Calculated properties

## nitrided SiO2 film on the Si(001) substrate, Si atom (bonded to 3 Si at 2.37 to 2.41 Å; 0.0 Å from the defect's centre; 1.0 Å into the Si from the interface) at a Si dangling bond (backed by three Si) (charge -1; 1.0 Å into the Si from the interface) in a stack
r²SCAN ΔSCF on HSE06 geometries results
remark: atoms' shifts narrowly missed their lab check; one small model of the interface; the frozen core made Si's shifts 12% too large in test molecules
core-level Si 2p binding-energy shift (relative to the mean line inside the Si without the defect): -1.37 eV